tin at the coincidence-lattice interface of rhodium (111) with the aluminum-terminated (0001) face of α-phase Al2O3 (substituting on the most open Rh site, one solute atom per 0.75 nm², matched at 3:1 surface cells, rotated by 30°, Al2O3 strained by -2.2% and -2.2%) was studied in r2SCAN (remark: not checked against measurements; an idealized interface, with no sites tried inside the Al2O3; the cell's two interfaces act on each other across the thin layer; a lower structure may exist; a lower, rearranged form isn't counted; the host has moments that may be an artifact), where its E_seg relative to a substitutional site in bulk Rh (negative if bound) equals -0.28 eV.

The H_i–v_Zn pair in indium gallium zinc oxide (InGaZnO4) (P2/m) (with its cations ordered, net spin 1 μB at charge 0 and 0 μB at charge -1) was studied in HSE06 (remark: one charge is never the lowest (negative U); the carrier changes its orbital on the way; such barriers missed their lab check, and real ones can be far lower), where its classical barrier for electron capture at charge state 0 (configuration-coordinate diagram) equals 0.16 eV.

Within r²SCAN+rVV10//rev-vdW-DF2, the reaction SiHN(CH3)2* → N(CH3)2* + SiH* on Si-terminated tetragonal MoSi2(112) (remark: not checked against measurements; the surface itself rearranges) is found to have a reaction energy with each species adsorbed separately of 0.00 eV.

Sn-doped Pbcn Hf0.5Zr0.5O2 (12.5 cat.% Sn) (stress-free, one quasi-random Hf14Zr14Sn4O64 cell) was studied in r²SCAN+rVV10, where its effective coordination number (ECN) of Sn equals 5.9, its mean bond length at Sn sites equals 2.065 Å, its effective coordination number (ECN) of Hf equals 5.8, its mean bond length at Hf sites equals 2.080 Å, its effective coordination number (ECN) of Zr equals 5.8 and its mean bond length at Zr sites equals 2.096 Å.

Within r²SCAN+rVV10, the band of the O-H stretch of weakly hydrogen-bonded OH bonded to Hf and Si (one mode per cell) at the reacting site after the step O-HfCl3* + N2H4 → O-HfCl2(NHNH2)* + HCl (earlier: HfCl4 binds at O-H and loses Cl as HCl) on α-cristobalite SiO2(101) with a single-silanol density of 4.9 nm⁻² (1.6 nm² cell) (remark: not checked against measurements; the product may have lower forms) is found to have an out-of-plane IR intensity per cell of 4.8 km/mol.

interstitially dissolved N in the subsurface region of IrAl(110) terminated by Al and Ir (2.0 N atoms/nm², most stable site 2.15 to 4.3 Å deep) was studied in BEEF-vdW on rescaled rev-vdW-DF2 geometries (remark: the same calculation in rev-vdW-DF2 missed its lab check on pure metals; a whole plane shifted sideways, so it may depend on the slab's size), where its E_abs(N) vs. NH3(g) − 3/2 H2(g) (exothermic if < 0) equals 4.14 eV and its E_rel with respect to N_ads equals 2.92 eV.

Within CCSD(T)//PBE0-D3(BJ), the gas-phase reaction AlF → Al + F (remark: not checked against measurements) is found to have a bond dissociation enthalpy at 298 K of 669.6 kJ/mol.

a 6-atom Ir cluster on bare MgO(100) (lowest flat-lying form) was studied in r²SCAN+rVV10, where its minimum Ir–Ir distance within the cluster equals 2.33 Å, its d_min(O_surf) equals 2.04 Å, its Q_Bader of the cluster equals -0.71 e, its Σm_Hirshfeld over the cluster atoms (spin only) equals 0.0 μ_B and its metal–support adhesion energy of the whole cluster, with the free cluster held in its adsorbed shape (positive if bound) equals 4.37 eV.